Q: What does r2SCAN give for amorphous Si62Y22B16 oxynitride with 25% N (remark: a learned potential made the glass)?
A: The static relative permittivity εr is 8.24.

Task: estimate the r2SCAN result for amorphous silicon yttrium oxynitride (Si0.7Y0.3O0.758N0.728) (remark: a learned potential made the glass).
Answer: static relative permittivity εr 10.4

Task: estimate the r2SCAN result for a-BCNH (atomic ratio B:C:N:H = 22:8:22:48, 2.335 g/cm3) (remark: a learned potential made the glass).
Answer: static relative permittivity εr 6.15

Q: What does r2SCAN give for a-Si0.5La0.26Zr0.16Ti0.08O1.87 (remark: a learned potential made the glass)?
A: The static relative permittivity εr is 12.6.

Task: estimate the r²SCAN+rVV10 result for amorphous silicon aluminum boron yttrium oxynitride (Si0.63Al0.22B0.1Y0.05O0.907N0.605) (remark: a learned potential made the glass).
Answer: mass density (ρ) 2.873 g cm⁻³, elastic modulus 138 GPa, avg. CN of cations 4.11, average bond length d_avg 1.761 Å and energy of formation ΔEf -2.18 eV atom⁻¹

Q: What does r²SCAN+rVV10 give for a-Si0.3In0.25Zn0.25W0.2O1.82 (remark: a learned potential made the glass)?
A: The mass density (ρ) is 5.185 g cm⁻³, the elastic modulus is 76.8 GPa, the avg. CN of cations is 4.69, the average bond length d_avg is 1.910 Å and the energy of formation ΔEf is -2.24 eV atom⁻¹.

Q: What does r²SCAN with HSE06's shift give for a-Si0.76P0.24Ox (remark: a learned potential made the glass)?
A: The calculated optical band gap (Tauc) is 8.03 eV and the n(633 nm) is 1.485.

Task: estimate the r²SCAN+rVV10 result for amorphous In67Al33 oxide (remark: a learned potential made the glass).
Answer: mass density (ρ) 5.798 g cm⁻³, elastic modulus 114 GPa, avg. CN of cations 5.23, average bond length d_avg 2.051 Å and energy of formation ΔEf -2.24 eV atom⁻¹

Task: estimate the r²SCAN with HSE06's shift result for amorphous Si71B17Ba12 oxynitride with 50% N (remark: a learned potential made the glass).
Answer: calculated optical band gap (Tauc) 4.77 eV and n(633 nm) 1.751

Q: What does r2SCAN give for amorphous B35N35H30 at 2.895 g/cm³ (remark: a learned potential made the glass)?
A: The static relative permittivity εr is 7.92.

Task: estimate the HSE06 result for a-S0.59As0.27Si0.14 (remark: a learned potential made the glass).
Answer: calculated energy gap excluding band tails 2.89 eV

Q: What does HSE06 give for amorphous germanium-silicon-sulfur (20 at.% Ge, 20 at.% Si and 60 at.% S) (remark: a learned potential made the glass)?
A: The calculated energy gap excluding band tails is 3.20 eV.

Q: What does r²SCAN+rVV10 give for a-Si0.5B0.3P0.2O1.95 (remark: a learned potential made the glass)?
A: The mass density (ρ) is 2.258 g cm⁻³, the elastic modulus is 50.3 GPa, the avg. CN of cations is 3.76, the average bond length d_avg is 1.542 Å and the energy of formation ΔEf is -2.69 eV atom⁻¹.

Q: What does r²SCAN+rVV10 give for a-Se0.54Sb0.41As0.05 (remark: a learned potential made the glass)?
A: The mass density (ρ) is 5.266 g cm⁻³, the elastic modulus is 20.8 GPa, the mean coordination number is 2.54, the average bond length d_avg is 2.650 Å and the energy of formation ΔEf is -0.153 eV atom⁻¹.

Q: What does r²SCAN+rVV10 give for a-Te0.58Sb0.35Ge0.07 (remark: a learned potential made the glass)?
A: The mass density (ρ) is 5.774 g cm⁻³, the elastic modulus is 20.9 GPa, the mean coordination number is 2.69, the average bond length d_avg is 2.871 Å and the energy of formation ΔEf is 0.0118 eV atom⁻¹.

Task: estimate the r²SCAN+rVV10 result for a-La0.5Zr0.36Ta0.14O1.82 (remark: a learned potential made the glass).
Answer: mass density (ρ) 6.365 g cm⁻³, elastic modulus 101 GPa, avg. CN of cations 6.69, average bond length d_avg 2.314 Å and energy of formation ΔEf -3.65 eV atom⁻¹